Computed values

When Li2MnSnBr6 (R3) is calculated with r2SCAN+U+rVV10, the electric field gradient V_zz at Mn is 0.197 ×10²¹ V/m², the electric field gradient asymmetry η at the manganese nucleus is 0.00, the Mn quadrupolar coupling magnitude is 1.57 MHz, the highest Mn NQR frequency is 0.472 MHz, the electric field gradient V_zz at Sn is 1.12 ×10²¹ V/m² and the electric field gradient asymmetry η at the tin nucleus is 0.03. We ran r2SCAN+rVV10 on C4H14Cl4N2Pd (P21/c) and found that its E(VB) − E(VB−1) is 0.07 eV. When C10H10CuN2O6P2 (P-1) is calculated with r2SCAN+rVV10, the average QTAIM charge of N is -1.32 e, the average QTAIM charge of H is 0.22 e, the average QTAIM charge of Cu is 1.21 e, the average QTAIM charge of C is 0.08 e, the average QTAIM charge of P is 3.69 e and the average QTAIM charge of O is -1.49 e. When KLi3Fe(C2O4)3 (C2/c) is calculated with r2SCAN+U shifted to the HSE06 gap, the refractive index for 589 nm light polarised at an angle of 33° to the a-axis is 1.52, the refractive index along the b axis at 589 nm is 1.66 and the principal refractive index at 589 nm (axis inclined 38° to c) is 1.66. When Sc8Fe2Rh (C2/m) is calculated with r²SCAN, the density of electronic states at ε_F is 0.74 per eV per atom. We ran r2SCAN+rVV10 on C6H10Cu2N20 (P21/c) and found that its energy offset ΔE to the next same-spin valence band is 0.13 eV. When CeNCl (P4/nmm) is calculated with r²SCAN, the electric field gradient V_zz at Ce is 11.1 ×10²¹ V/m², the electric field gradient asymmetry η at the cerium nucleus is 0.00, the electric field gradient V_zz at N is 0.34 ×10²¹ V/m², the electric field gradient asymmetry η at the nitrogen nucleus is 0.00, the N quadrupolar coupling magnitude is 0.169 MHz and the highest N NQR frequency is 0.127 MHz. We ran r2SCAN+rVV10 on AuAlTe2 (Cc) and found that its closest Au–Al contact distance is 2.57 Å, its closest Al–Te contact distance is 2.62 Å and its closest Au–Te contact distance is 2.71 Å. When ScInWO6 (P-31c) is calculated with r²SCAN, the formation enthalpy is -2.6 eV/atom. We ran r²SCAN on NaAg2PdCl8 (P2/m) and found that its max. atomic-sphere spin moment m_s is 0.18 μ_B. When Sr3Cu2Ga2 (Pbcm) is calculated with r²SCAN, the electron occupation of the 3d subshell per copper atom is 9.8, the mean energy of the filled copper 3d states measured from the Fermi level is -3.07 eV, the electron occupation of the 4s subshell per gallium atom is 1.6, the mean energy of the filled gallium 4s states measured from the Fermi level is -6.04 eV, the electron occupation of the 4p subshell per gallium atom is 3.2 and the mean energy of the filled gallium 4p states measured from the Fermi level is -1.57 eV. We ran r²SCAN on Dy2NiSn6 (Cmmm) and found that its CIELAB lightness is 80, its CIELAB red-green coordinate a* is 2, its CIELAB b* (+ yellow, − blue) is 3 and its chroma C* is 4. We ran r²SCAN on Ti2TaGaC2 (P63/mmc) and found that its average QTAIM charge of Ti is 1.53 e, its average QTAIM charge of Ta is 1.89 e, its average QTAIM charge of Ga is -0.94 e and its average QTAIM charge of C is -2.00 e. We ran r²SCAN on beta-CeS2 and found that its average Bader volume of Ce is 19.3 Å3 and its average Bader volume of S is 24.1 Å3. We ran r²SCAN on PdAu14Ga (Amm2) and found that its DOS at the Fermi level (SOC included) is 0.31 per eV per atom. We ran r²SCAN on LaYSi3 (Cmcm) and found that its bare intraband plasma frequency ħω_p is 3.26 eV, its minimum principal-axis bare plasma energy ħω_p,min is 2.55 eV, its lowest plasmon energy is 14.51 eV, its plasmonic quality factor −ε_1/ε_2 at 633 nm is 0.19, its α_s (opaque sample) is 43 % and its visible light transmittance of a 10 nm film is 30 %. When La2PtAu (Amm2) is calculated with r²SCAN, the interband part of Im ε(ω) at a photon energy of 0.5 eV is 56, the interband part of Im ε(ω) at a photon energy of 0.75 eV is 29, the interband part of Im ε(ω) at a photon energy of 1 eV is 21, the interband part of Im ε(ω) at a photon energy of 1.25 eV is 17, the interband part of Im ε(ω) at a photon energy of 1.5 eV is 16 and the interband part of Im ε(ω) at a photon energy of 2 eV is 10. We ran r2SCAN+U on Mg30AlTiO32 (P4/mmm) and found that its local magnetic moment on Ti is 1.79 μ_B. When RbTl2Br4 (P2/m) is calculated with r2SCAN+rVV10, the average Bader volume of Rb is 29.0 Å3, the average Bader volume of Tl is 29.5 Å3 and the average Bader volume of Br is 40.6 Å3. When Na4Fe2O5 (P21/c) is calculated with r2SCAN+U, the E above hull is 9 meV/atom and the density ρ is 3.20 g/cm3. When CsBa2SnS4Cl (P21/c) is calculated with r2SCAN+rVV10, the electric field gradient V_zz at Cl is -0.97 ×10²¹ V/m², the electric field gradient asymmetry η at the chlorine nucleus is 0.40, the Cl quadrupolar coupling magnitude is 1.93 MHz and the highest Cl NQR frequency is 0.988 MHz. We ran r²SCAN on Ca3Ag3Sb2P (P-62m) and found that its closest Ag–P contact distance is 2.82 Å, its closest Ag–Sb contact distance is 2.89 Å and its closest Ca–P contact distance is 2.89 Å. When Ag2CuIBr2 (Cmc21) is calculated with r2SCAN+rVV10, the E(VB) − E(VB−1) is 0.00 eV. We ran r²SCAN on K3InF7 (Cm) and found that its formation enthalpy is -2.7 eV/atom. When La5Ge2C2 (Pbam) is calculated with r²SCAN, the unscreened plasma frequency is 0.96 eV, the r.m.s. Fermi speed is 2.40 ×10⁵ m/s, the product of electrical resistivity ρ and carrier mean free path λ is 137 ×10⁻¹⁶ Ω m², the ω_p,min is 0.84 eV, the ω_p,max is 1.02 eV and the figure of merit ρλ along the optimal transport axis is 124 ×10⁻¹⁶ Ω m². When Tl4ScCl7 (C2/m) is calculated with r2SCAN+rVV10, the E(VB) − E(VB−1) is 0.19 eV. We ran r²SCAN on Sr2Mg4Ag3Zn (P-4m2) and found that its closest Mg–Ag contact distance is 2.71 Å, its closest Mg–Zn contact distance is 2.71 Å and its closest Sr–Ag contact distance is 3.53 Å. We ran r²SCAN on SrPdZnSi2 (I-4m2) and found that its rigidity modulus is 53.4 GPa, its elastic modulus (E) is 134 GPa, its Poisson's ratio is 0.26, its density ρ is 5.67 g/cm3, its bulk modulus under hydrostatic loading is 91.7 GPa and its elastic anisotropy (universal index) is 0.19. When Li2CuO2F (C2/m) is calculated with r²SCAN, the formation enthalpy is -1.9 eV/atom. When WMoCr2 (Fm-3m) is calculated with r²SCAN, the spectral position of the reflectivity minimum is 420 nm and the reflectance at the local minimum of the reflection spectrum is 57 %. We ran r²SCAN on Cr3Al2B2 (Cmmm) and found that its net magnetic moment μ is 0.0 μB per atom. We ran r2SCAN+rVV10 on Cs2S (Pnma) and found that its electron occupation of the 5p subshell per cesium atom is 5.9, its Cs 5p-band center vs. VBM (occupied states) is -8.47 eV, its electron occupation of the 3p subshell per sulfur atom is 5.4 and its S 3p-band center vs. VBM (occupied states) is -0.41 eV.